DFT results

compound & symmetry & system & method & V/N [Å³ per atom] \\
\hline
hexagonal Ti₃Cu₄Sn₂ & P-62m & - & vdW-DF3-opt1 & 16 \\
orthorhombic InCu₂Bi & Pmmn & - & DFT-PBEsol & 19 \\
orthorhombic MnRu & Pmma & - & DFT-PBEsol & 12 \\
tetragonal lithium auride (LiAu) & P4/mmm & 3 + 3 superlattice & SCAN & 17 \\